First-principles data

HSE predicts that rhombohedral PmKSe2 (R-3m) (remark: 4f levels left out) has a theoretical min. direct gap of 3.32 eV.
r²SCAN gives orthorhombic Al8Sr3 (Immm) a DOS(EF) of 0.41 per eV per atom.
r²SCAN gives cubic Co7Mg4Sb6 (Im-3m) an average Bader volume of Mg of 5.9 Å³, an average Bader volume of Co of 15.3 Å³ and an average Bader volume of Sb of 24.8 Å³.
r2SCAN+U predicts that triclinic AgCoS2O8 (P-1) has a hole effective mass at 13 degrees from the crystallographic a direction of 3.7 m_e, a hole effective mass at 22° from [110] of 10 m_e and a hole effective mass at 16 degrees from the direction perpendicular to the ab plane of 27 m_e.